MoBr3 adsorbed on Si-terminated Mo5Si3(110) | optB88-vdW//rev-vdW-DF2 (remark: the same calculation in rev-vdW-DF2 missed its lab check on binding energies) | Gibbs free energy change on adsorption (harmonic) at 200 °C and 10 Pa -3.60 eV | Gibbs free energy change on adsorption (harmonic) at 300 °C and 10 Pa -3.30 eV | Gibbs free energy change on adsorption (harmonic) at 400 °C and 10 Pa -3.00 eV
AlCpCl2 adsorbed on Al-terminated D023-ZrAl3(110) | RPBE//rev-vdW-DF2 (remark: the same calculation in rev-vdW-DF2 missed its lab check on binding energies) | Gibbs free energy change on adsorption (harmonic) at 200 °C and 10 Pa 0.28 eV | Gibbs free energy change on adsorption (harmonic) at 300 °C and 10 Pa 0.55 eV | Gibbs free energy change on adsorption (harmonic) at 400 °C and 10 Pa 0.82 eV
Al(dmap)Cl2 adsorbed on Al-terminated Ni2Al3(10-11), dmap: 1-dimethylamino-2-propoxide | RPBE//rev-vdW-DF2 (remark: the same calculation in rev-vdW-DF2 missed its lab check on binding energies) | Gibbs free energy change on adsorption (harmonic) at 200 °C and 10 Pa 0.69 eV | Gibbs free energy change on adsorption (harmonic) at 300 °C and 10 Pa 0.98 eV | Gibbs free energy change on adsorption (harmonic) at 400 °C and 10 Pa 1.26 eV
Al(C2H5)2Cl on the mixed aluminum/ruthenium-terminated RuAl (110) surface | rev-vdW-DF2 (remark: this method missed its lab check on binding energies; some starts fell apart, so it may be short-lived) | Gibbs free energy change on adsorption (harmonic) at 200 °C and 10 Pa -0.91 eV | Gibbs free energy change on adsorption (harmonic) at 300 °C and 10 Pa -0.61 eV | Gibbs free energy change on adsorption (harmonic) at 400 °C and 10 Pa -0.31 eV
AlH(CH3)I on Al/Cu-terminated θ-CuAl2(101) | rev-vdW-DF2 (remark: this method missed its lab check on binding energies) | Gibbs free energy change on adsorption (harmonic) at 200 °C and 10 Pa -0.29 eV | Gibbs free energy change on adsorption (harmonic) at 300 °C and 10 Pa -0.02 eV | Gibbs free energy change on adsorption (harmonic) at 400 °C and 10 Pa 0.25 eV
BHF2 adsorbed on the Pt (111) facet | r²SCAN+rVV10//rev-vdW-DF2 (remark: the same calculation in rev-vdW-DF2 missed its lab check on binding energies; some starts fell apart, so it may be short-lived) | Gibbs free energy change on adsorption (harmonic) at 200 °C and 10 Pa 0.86 eV | Gibbs free energy change on adsorption (harmonic) at 300 °C and 10 Pa 1.05 eV | Gibbs free energy change on adsorption (harmonic) at 400 °C and 10 Pa 1.25 eV
adsorbed SiI3CH3 on Si–Ti-terminated C54-TiSi2(131) (lattice constants ordered a < b < c) | rev-vdW-DF2 (remark: this method missed its lab check on binding energies; an adsorbate has partly split; some starts fell apart, so it may be short-lived) | Gibbs free energy change on adsorption (harmonic) at 200 °C and 10 Pa -1.46 eV | Gibbs free energy change on adsorption (harmonic) at 300 °C and 10 Pa -1.21 eV | Gibbs free energy change on adsorption (harmonic) at 400 °C and 10 Pa -0.95 eV
tmeda adsorbed on Al-terminated NiAl(100), tmeda: tetramethylethylenediamine | r²SCAN+rVV10//rev-vdW-DF2 (remark: the same calculation in rev-vdW-DF2 missed its lab check on binding energies) | Gibbs free energy change on adsorption (harmonic) at 200 °C and 10 Pa -0.33 eV | Gibbs free energy change on adsorption (harmonic) at 300 °C and 10 Pa -0.03 eV | Gibbs free energy change on adsorption (harmonic) at 400 °C and 10 Pa 0.28 eV